Simulation summary

Formula	Space group	Case	Theory	Remark	Result	measured
Cu6SeS5	P3m1	at 3 GPa	r2SCAN+SOC	-	D(E) averaged from about 0.4 eV below to about 0.4 eV above EF 0.311 states/eV per atom	-
Al2Ni	P-3m1, trigonal	-0.8% uniaxial strain along [0001]	DFT-PBEsol	-	D(E) averaged from about 0.2 eV below to about 0.2 eV above EF 0.413 states/eV per atom; ΔE vs. the undeformed cell 0.821 meV atom⁻¹; tension-positive uniaxial stress -2.265 GPa	-
NiCo2Si6	I4/mmm, tetragonal	-1.2% biaxial strain in the (001) plane	DFT-PBE	-	lowest zone-center optical phonon frequency (negative if imaginary) 153.0 1/cm	-
ordered Cd0.5Zn0.5S	P3m1, trigonal	+2% biaxial strain in the (10-10) plane	MACE-MPA-0 (machine-learned potential)	-	ΔE vs. the undeformed cell 5.555 meV atom⁻¹; mean biaxial stress (tension positive) 1.900 GPa	-
InN	-	-	HSEsol	-	calculated band gap Eg 0.50 eV	band gap 0.7 eV (approximate)
CrFeBr6	-	sheet	DFT (r2SCAN)	-	maximum local spin moment 3.889 μB	-
3C-SiC	-	-	PBE0@PBE	-	calculated band gap Eg 2.88 eV	band gap 2.36 eV (3C, 298 K)
V4CP2	P-62m, hexagonal	-4.5% uniaxial strain along [11-20]	DFT-PBEsol	-	D(E) averaged from about 0.4 eV below to about 0.4 eV above EF 0.616 states/eV per atom	-
Ga3ScO6	Cm, monoclinic	+3% biaxial strain in the (001) plane, other dimensions held	DFT-PBEsol	-	calculated band gap Eg 2.44 eV	-
ZnHgCdTe3	P3m1, trigonal	-	r2SCAN+D3(BJ)	doubtful: it includes the strain energy of another functional's geometry	enthalpy of formation -0.39 eV/atom	-
W2TeO9	Cmmm, orthorhombic	+4.5% shear strain between [001] and [010]	DFT-PBE	doubtful	direction-averaged hole mass mh (harmonic mean) 1.677 m0	-
Ga5AlP4As2	Cm	-	DFT-PBE	-	calculated band gap Eg 1.34 eV	-
Cd5ZnS3Se3	P3m1	+0.5% biaxial strain in the (0001) plane	PET-OMat-S (machine-learned potential)	-	cell volume per atom 27.1 Å³/atom	-
PbMgO2	P4/nmm, tetragonal	-0.8% uniaxial strain along [001]	DFT-PBEsol	-	ΔE vs. the undeformed cell 0.234 meV atom⁻¹; tension-positive uniaxial stress -0.185 GPa	-
RbC8	Fddd, orthorhombic	-2.25% uniaxial strain along [010], other dimensions held	DFT (r2SCAN)	-	average nearest-neighbour interatomic distance 1.597 Å; shortest center-to-vertex distance in the Rb coordination polyhedron 3.148 Å; longest Rb–X distance (X = first-shell neighbor) 3.186 Å	-
Si	Ia-3	-	DFT-PBE	-	total energy with respect to the diamond structure 159.5 meV atom⁻¹	-
Ba6PtSnO2	P4/mmm	-	SCAN	-	D(E) averaged from about 0.2 eV below to about 0.2 eV above EF 0.504 states/eV per atom	-
GeBiGaTe4	-	sheet	DFT-PBE	-	D(E) averaged from about 0.2 eV below to about 0.2 eV above EF 0.340 states/eV per atom	-
InP	-	-	DFT-PBEsol	-	a-axis lattice constant 5.879 Å; crystal density 4.766 g/cm3; average nearest-neighbour interatomic distance 2.546 Å; shortest center-to-vertex distance in the In coordination polyhedron 2.546 Å; longest In–X distance (X = first-shell neighbor) 2.546 Å	a = 5.87 Å (cubic, single crystal), density 4.78 g/cm³ (single crystal, 298 K)
MoV3Ti4N4	Pmm2, orthorhombic	+3% biaxial strain in the (010) plane	DFT-PBEsol	-	cell volume per atom 12.2 Å³/atom	-
SnSi2O6	C222	-	DFT-PBEsol	-	calculated band gap Eg 3.30 eV	-
ZrSi3C2Ge2	P3m1, trigonal	-	DFT (LDA)	doubtful: it includes the strain energy of another functional's geometry	enthalpy of formation 0.12 eV/atom	-
ordered W0.5Mo0.5S1.75Te0.25	P3m1, trigonal	+0.75% biaxial strain in the (0001) plane	PBE+D3(BJ)	-	(0001) out-of-plane strain -0.244 %	-
CdI2-type MgI2	-	+2.4% biaxial strain in the (0001) plane	PBE+D3(BJ)	-	me* 0.48 m0	-